NiCuSe2S2 (P2/m) by PBEsol -> min. internuclear distance 2.093 Å
monoclinic HgSb4 (P2_1/c) by PBE -> min. internuclear distance 2.804 Å
monoclinic Sr2InSbN4 (C2/m) by PBE -> min. internuclear distance 2.182 Å
monoclinic HfSnO4 (P2_1/m) by PBEsol -> min. internuclear distance 2.021 Å
B-type scandium oxide (C2/m) by PBEsol -> min. internuclear distance 2.027 Å
HfOS (P213), (001) surface, 8.5 Å film by PBEsol (remark: doubtful) -> min. internuclear distance 1.912 Å
monoclinic Pt3S2Se4 (C2/m) by PBEsol -> min. internuclear distance 2.394 Å
monoclinic Ge3SSeTe (Cm) by PBEsol -> min. internuclear distance 2.516 Å
monoclinic ordered Zr0.5Ti0.5O2 (C2/m) by PBEsol -> min. internuclear distance 1.924 Å
Ge2Sb2Te5 (Cm) by PBE -> min. internuclear distance 2.741 Å
monoclinic Pt3Pd2 (C2/m) by PBEsol -> min. internuclear distance 2.728 Å
CsKH2F4 (I422), (100) surface, 14.8 Å film by PBEsol (remark: doubtful: the cells may differ in a second way, such as a distortion that only some of them made, so their differences needn't come from the stated change) -> min. internuclear distance 1.096 Å
monoclinic NbVAs4 (Cm) by PBE -> min. internuclear distance 2.483 Å
Ru2GeSi (P21) by PBE -> min. internuclear distance 2.415 Å
monoclinic AuIn2Sn2 (C2/m) by PBE -> min. internuclear distance 2.972 Å
B-type yttrium oxide by PBEsol -> min. internuclear distance 2.174 Å
monoclinic Al4SiO8 (C2/m) by PBEsol -> min. internuclear distance 1.740 Å
In3Ga2As5 (Cm) by PBE -> min. internuclear distance 2.493 Å
monoclinic gallium(III) sulfide by PBE -> min. internuclear distance 2.242 Å
R-niobium pentoxide (C2/m) by r²SCAN -> min. internuclear distance 1.778 Å
monoclinic CoAuSe4 (P2_1/c) by PBE -> min. internuclear distance 2.402 Å
monoclinic B2NAs (Cm) by PBE -> min. internuclear distance 1.522 Å
monoclinic RuNiSi4 (C2/m) by PBEsol -> min. internuclear distance 2.274 Å
monoclinic Zn3S2Se (Cc) by LDA -> min. internuclear distance 2.285 Å